Q: What does RPBE//rev-vdW-DF2 give for the reaction Ir(Me-amd)(CO)2* → Ir(CO)2* + Me-amd* on Ir(111) precovered with 5.6 CO per nm² (1.61 nm² cell, Me-amd: N,N'-dimethylacetamidinate) (remark: a lower path may have been missed; DFT didn't follow the whole path; the reactant is unbound in this method, so this means little)?
A: The activation barrier from the adsorbed reactant is 1.14 eV.